DFT results

When a Ta(Mo) center in body-centered cubic molybdenum is calculated with PBEsol (remark: this method missed its lab check), the change in defect formation energy at -1.5% volumetric strain under hydrostatic deformation is 53 meV, the change in defect formation energy at +1.5% volumetric strain under hydrostatic deformation is -52 meV, the strain-induced change in formation energy, (110) biaxial strain of -2% is 83 meV, the strain-induced change in formation energy, (110) biaxial strain of +2% is -70 meV, the change in defect formation energy at -1% strain under uniaxial stress along [100] is 18 meV and the change in defect formation energy at +1% strain under uniaxial stress along [100] is -16 meV.
We ran HSE06 on a v(Cu) center in dicopper oxide (space group Pn-3m) (lowest-energy structure taken separately for each charge) (remark: not checked against measurements) and found that its ΔE^f (q = -1, EF = Ev, hydrostatic, ΔV/V0 = -1.5%) is -78 meV, its ΔE^f (q = -1, EF = Ev, hydrostatic, ΔV/V0 = +1.5%) is 45 meV, its change in defect formation energy at -2% biaxial strain in the (001) plane, most favorable orientation, charge state -1, Fermi level at the VBM is -90 meV, its change in defect formation energy at +2% biaxial strain in the (001) plane, most favorable orientation, charge state -1, Fermi level at the VBM is -83 meV, its formation energy at -1% strain under [110] uniaxial stress relative to the unstrained crystal, charge state -1, energetically most favourable orientation, Fermi level at the valence band maximum is -31 meV and its formation energy at +1% strain under [110] uniaxial stress relative to the unstrained crystal, charge state -1, energetically most favourable orientation, Fermi level at the valence band maximum is -19 meV.
When Au on Ga's site in β-Ga2O3 (space group C2/m) (in its lowest form at each charge) is calculated with HSE06 (remark: not checked against measurements), the ΔE^f (q = +2, EF = Ev, hydrostatic, ΔV/V0 = -1.5%) is 74 meV, the ΔE^f (q = +2, EF = Ev, hydrostatic, ΔV/V0 = +1.5%) is -75 meV, the change in defect formation energy at -2% biaxial strain in the (001) plane for charge state +2, with the Fermi level at the VBM is 103 meV, the change in defect formation energy at +2% biaxial strain in the (001) plane for charge state +2, with the Fermi level at the VBM is 62 meV, the change in defect formation energy at -1% strain under uniaxial stress along [100], charge state +2, Fermi level at the VBM is -12 meV and the change in defect formation energy at +1% strain under uniaxial stress along [100], charge state +2, Fermi level at the VBM is 14 meV.
When O(i)-Al(Zn) in indium gallium zinc oxide (space group P2/m) (cation-ordered supercell, global-minimum configuration found per charge state) is calculated with HSE06 (remark: not checked against measurements), the ΔE^f (q = -1, EF = Ev, hydrostatic, ΔV/V0 = -1.5%) is 75 meV, the ΔE^f (q = -1, EF = Ev, hydrostatic, ΔV/V0 = +1.5%) is -91 meV, the change in defect formation energy at -2% biaxial strain in the (001) plane for charge state -1, with the Fermi level at the VBM is 494 meV, the change in defect formation energy at +2% biaxial strain in the (001) plane for charge state -1, with the Fermi level at the VBM is -522 meV and the change in defect formation energy at -1% strain under uniaxial stress along [100], charge state -1, Fermi level at the VBM is 73 meV.
When H(i)-Mg(Al) in theta-aluminium oxide (lowest-energy structure taken separately for each charge) is calculated with HSE06 (remark: the supercell may bias an open shell's anisotropy; not checked against measurements), the ΔE^f (q = +1, EF = Ev, hydrostatic, ΔV/V0 = -1.5%) is 151 meV, the ΔE^f (q = +1, EF = Ev, hydrostatic, ΔV/V0 = +1.5%) is -152 meV, the change in defect formation energy at -2% biaxial strain in the (001) plane for charge state +1, with the Fermi level at the VBM is 373 meV, the change in defect formation energy at +2% biaxial strain in the (001) plane for charge state +1, with the Fermi level at the VBM is -354 meV, the change in defect formation energy at -1% strain under uniaxial stress along [100], charge state +1, Fermi level at the VBM is 65 meV and the change in defect formation energy at +1% strain under uniaxial stress along [100], charge state +1, Fermi level at the VBM is -63 meV.
When Ga on Si's site in B20 CoSi (space group P213) is calculated with PBEsol (remark: not checked against measurements), the change in defect formation energy at -1.5% volumetric strain under hydrostatic deformation is 66 meV, the change in defect formation energy at +1.5% volumetric strain under hydrostatic deformation is -65 meV, the strain-induced change in formation energy, (001) biaxial strain of -2% is 114 meV, the strain-induced change in formation energy, (001) biaxial strain of +2% is -99 meV, the change in defect formation energy at -1% strain under uniaxial stress along [100] is 20 meV and the change in defect formation energy at +1% strain under uniaxial stress along [100] is -18 meV.
We ran HSE06 on a W(C) center in cubic diamond (carbon) (lowest-energy structure taken separately for each charge) and found that its formation energy relative to the unstrained crystal at -1.5% hydrostatic volume strain, defect charge 0 is 671 meV, its formation energy relative to the unstrained crystal at +1.5% hydrostatic volume strain, defect charge 0 is -655 meV, its strain-induced change in formation energy of the defect in charge state 0, most favourable orientation, (001) biaxial strain of -2% is 1573 meV, its strain-induced change in formation energy of the defect in charge state 0, most favourable orientation, (001) biaxial strain of +2% is -1535 meV, its strain-induced shift in formation energy for the lowest-energy defect orientation, uniaxial stress along [110], -1% strain, q = 0 is 382 meV and its strain-induced shift in formation energy for the lowest-energy defect orientation, uniaxial stress along [110], +1% strain, q = 0 is -386 meV.
We ran HSE06 on v(O)-Al(Zr) in hafnium zirconate (space group Pc) (ordered alloy, lowest-energy configuration for each charge state) (remark: not checked against measurements) and found that its ΔE^f (q = -1, EF = Ev, hydrostatic, ΔV/V0 = -1.5%) is -136 meV, its ΔE^f (q = -1, EF = Ev, hydrostatic, ΔV/V0 = +1.5%) is 116 meV, its change in defect formation energy at -2% biaxial strain in the (001) plane for charge state -1, with the Fermi level at the VBM is -270 meV, its change in defect formation energy at +2% biaxial strain in the (001) plane for charge state -1, with the Fermi level at the VBM is 69 meV, its change in defect formation energy at -1% strain under uniaxial stress along [100], charge state -1, Fermi level at the VBM is -38 meV and its change in defect formation energy at +1% strain under uniaxial stress along [100], charge state -1, Fermi level at the VBM is 18 meV.
We ran HSE06 on interstitial As in CuAu-I ordered InGaAs2 (space group P-4m2) (an ordered alloy, in its lowest form at each charge) (remark: not checked against measurements) and found that its ΔE^f (q = +1, EF = Ev, hydrostatic, ΔV/V0 = -1.5%) is 191 meV, its ΔE^f (q = +1, EF = Ev, hydrostatic, ΔV/V0 = +1.5%) is -185 meV, its change in defect formation energy at -2% biaxial strain in the (001) plane for charge state +1, with the Fermi level at the VBM is 509 meV, its change in defect formation energy at +2% biaxial strain in the (001) plane for charge state +1, with the Fermi level at the VBM is -452 meV, its E_form(ε = -1%) − E_form(ε = 0), uniaxial σ ∥ [100] in tetragonal indexing, q = +1, EF = EV, lowest-energy orientation is 144 meV and its E_form(ε = +1%) − E_form(ε = 0), uniaxial σ ∥ [100] in tetragonal indexing, q = +1, EF = EV, lowest-energy orientation is -103 meV.
We ran HSE06 on H(i)-Ti(Al) in wurtzite aluminium nitride (lowest-energy structure taken separately for each charge) (remark: not checked against measurements) and found that its ΔE^f (q = -1, EF = Ev, hydrostatic, ΔV/V0 = -1.5%) is 168 meV, its ΔE^f (q = -1, EF = Ev, hydrostatic, ΔV/V0 = +1.5%) is -166 meV, its change in defect formation energy at -2% biaxial strain in the (001) plane for charge state -1, with the Fermi level at the VBM is 490 meV, its change in defect formation energy at +2% biaxial strain in the (001) plane for charge state -1, with the Fermi level at the VBM is -534 meV, its formation energy at -1% strain under [100] uniaxial stress relative to the unstrained crystal, charge state -1, energetically most favourable orientation, Fermi level at the valence band maximum is 95 meV and its formation energy at +1% strain under [100] uniaxial stress relative to the unstrained crystal, charge state -1, energetically most favourable orientation, Fermi level at the valence band maximum is -96 meV.
We ran HSE06 on v(O)-Si(Hf) in monoclinic hafnium dioxide (space group P21/c) (lowest-energy structure taken separately for each charge) (remark: not checked against measurements) and found that its ΔE^f (q = +2, EF = Ev, hydrostatic, ΔV/V0 = -1.5%) is -47 meV, its ΔE^f (q = +2, EF = Ev, hydrostatic, ΔV/V0 = +1.5%) is -2 meV, its change in defect formation energy at -2% biaxial strain in the (001) plane for charge state +2, with the Fermi level at the VBM is -570 meV, its change in defect formation energy at +2% biaxial strain in the (001) plane for charge state +2, with the Fermi level at the VBM is 142 meV, its change in defect formation energy at -1% strain under uniaxial stress along [100], charge state +2, Fermi level at the VBM is -79 meV and its change in defect formation energy at +1% strain under uniaxial stress along [100], charge state +2, Fermi level at the VBM is 62 meV.
We ran HSE06 on a v(Hf) center in hafnium orthosilicate (space group I41/amd) (lowest-energy structure taken separately for each charge) (remark: not checked against measurements) and found that its formation energy relative to the unstrained crystal at -1.5% hydrostatic volume strain, defect charge 0 is 52 meV, its formation energy relative to the unstrained crystal at +1.5% hydrostatic volume strain, defect charge 0 is -118 meV, its ΔE_form (-2% biaxial strain, (001) plane, q = 0) is -165 meV, its ΔE_form (+2% biaxial strain, (001) plane, q = 0) is -233 meV, its strain-induced shift in formation energy for the lowest-energy defect orientation, uniaxial stress along [100], -1% strain, q = 0 is -17 meV and its strain-induced shift in formation energy for the lowest-energy defect orientation, uniaxial stress along [100], +1% strain, q = 0 is -31 meV.
We ran HSE06 on interstitial As in diamond cubic Si (space group Fd-3m) (in its lowest form at each charge) and found that its ΔE^f (q = +1, EF = Ev, hydrostatic, ΔV/V0 = -1.5%) is 213 meV, its ΔE^f (q = +1, EF = Ev, hydrostatic, ΔV/V0 = +1.5%) is -208 meV, its change in defect formation energy at -2% biaxial strain in the (001) plane, most favorable orientation, charge state +1, Fermi level at the VBM is 190 meV, its change in defect formation energy at +2% biaxial strain in the (001) plane, most favorable orientation, charge state +1, Fermi level at the VBM is -341 meV, its formation energy at -1% strain under [110] uniaxial stress relative to the unstrained crystal, charge state +1, energetically most favourable orientation, Fermi level at the valence band maximum is 93 meV and its formation energy at +1% strain under [110] uniaxial stress relative to the unstrained crystal, charge state +1, energetically most favourable orientation, Fermi level at the valence band maximum is -104 meV.
When Co on W's site in W (space group Im-3m) is calculated with PBEsol (remark: this method missed its lab check), the change in defect formation energy at -1.5% volumetric strain under hydrostatic deformation is -124 meV, the change in defect formation energy at +1.5% volumetric strain under hydrostatic deformation is 114 meV, the strain-induced change in formation energy, (110) biaxial strain of -2% is -229 meV, the strain-induced change in formation energy, (110) biaxial strain of +2% is 146 meV, the change in defect formation energy at -1% strain under uniaxial stress along [100] is -44 meV and the change in defect formation energy at +1% strain under uniaxial stress along [100] is 28 meV.
We ran HSE06 on a Zr(Ge) center in rutile germanium oxide (space group P42/mnm) (lowest-energy structure taken separately for each charge) (remark: not checked against measurements) and found that its formation energy relative to the unstrained crystal at -1.5% hydrostatic volume strain, defect charge 0 is 252 meV, its formation energy relative to the unstrained crystal at +1.5% hydrostatic volume strain, defect charge 0 is -238 meV, its ΔE_form (-2% biaxial strain, (001) plane, q = 0) is 371 meV, its ΔE_form (+2% biaxial strain, (001) plane, q = 0) is -276 meV, its strain-induced shift in formation energy for charge state q = 0, uniaxial stress along [100], ε = -1% is 44 meV and its strain-induced shift in formation energy for charge state q = 0, uniaxial stress along [100], ε = +1% is -45 meV.
When v(C)-Cl(C) in 4H-carborundum (space group P63mc) (lowest-energy structure taken separately for each charge) is calculated with HSE06 (remark: not checked against measurements), the ΔE^f (q = +2, EF = Ev, hydrostatic, ΔV/V0 = -1.5%) is 166 meV, the ΔE^f (q = +2, EF = Ev, hydrostatic, ΔV/V0 = +1.5%) is -174 meV, the change in defect formation energy at -2% biaxial strain in the (001) plane for charge state +2, with the Fermi level at the VBM is 468 meV, the change in defect formation energy at +2% biaxial strain in the (001) plane for charge state +2, with the Fermi level at the VBM is -291 meV, the formation energy at -1% strain under [100] uniaxial stress relative to the unstrained crystal, charge state +2, energetically most favourable orientation, Fermi level at the valence band maximum is 74 meV and the formation energy at +1% strain under [100] uniaxial stress relative to the unstrained crystal, charge state +2, energetically most favourable orientation, Fermi level at the valence band maximum is -129 meV.